{"compound": "chlorinated monoclinic HfO2(-111), with 2.3 terminal Cl and 6.9 bridging Cl per nm²", "method": "PBEsol ΔSCF on r2SCAN+rVV10 geometries", "remark": "its lab check passed, but had no case like this; its calibration, in a metal, may not carry over", "vacuum-referenced Hf 4f7/2 XPS binding energy of the interior component at a depth of roughly 6 Å (calibrated to a single measured peak) [eV]": 22.65}